DFT results

PET-OMAD-S (machine-learned potential) gives hexagonal Hf3Zr3GaBi2 [P-62m] a θD from elastic constants of 253.3 K. hybrid DFT (HSE06) predicts that orthorhombic NbPtSi [Pnma] (remark: doubtful: it includes the strain energy of another functional's geometry) has a formation energy from the elements of -0.96 eV/atom. DFT (LDA) predicts that tetragonal AuSn4(110) surface [I4_1/a] (d_slab = 8.8 Å) has a DOS within ~0.2 eV of EF of 0.434 states/eV per atom. DFT (r2SCAN) gives monoclinic CaLi4As2 [C2/m] a volume per atom of 17.9 Å³/atom.